InAlO₃(11-20) surface in R3m, thickness t = 6.5 Å | LDA | ionisation energy 6.78 eV
Zn2PBr, sheet | r²SCAN (remark: doubtful) | ionisation energy 4.40 eV
AgInSe2 in P3m1, (11-20) surface, 8.6 Å film | PBE+D3(BJ) | ionisation energy 5.49 eV
monoclinic HfO2 in P21/c, (001) surface, 13.2 Å film | PBEsol | ionisation energy 7.12 eV
TiGe₂O₆(001) surface in C2, thickness t = 5.8 Å | LDA | ionisation energy 7.58 eV
KYF₄, (11-20)-oriented slab, ≈8-Å-thick layer with the outermost K substituted by Cs, indices in the ordered crystal's lattice basis | HSE06@PBE | ionisation energy 9.12 eV
BiSbSeTe₂ in Pm, two-dimensional (2D) nanosheet, 1-layer-thick film | PBE+D3(BJ) (remark: doubtful) | ionisation energy 5.09 eV
SiO₂, (0001)-oriented slab, thickness t ≈ 7 Å | HSE06@PBE | ionisation energy 9.89 eV